DFT results

| crystal | case | theory | remark | A_iso(¹⁷⁷Hf) [MHz] | ¹⁷⁷Hf anisotropic hyperfine parameter b (A∥ = a + 2b) [MHz] |
|---|---|---|---|---|---|
| ferroelectric orthorhombic HfO2 | F(O)–N(O) complex, charge -1, spin 1/2, on the O site with 3 Hf at a mean 2.10 Å and the O site with 4 Hf at a mean 2.18 Å, about C1 symmetry, nucleus: Hf with 7 O at 2.04 to 2.24 Å, 3.37 Å from the atom with the most spin | PBEsol on HSE06 geometries | hardly checked against measurements for such a metal; this charge is never the stable one; the electron may be partly the host's own; the orbital term is left out, and may be large; the isotropic part lacks core polarization | 31.7 | -1.13 |